compound	space group	case	method	formation energy [eV]
scandium hafnium zirconium nitride (ScHfZr2N4)	P2/m, No. 10	neutral C_i, 32-atom host supercell, chemical potentials taken from the elemental phases	r²SCAN	4.39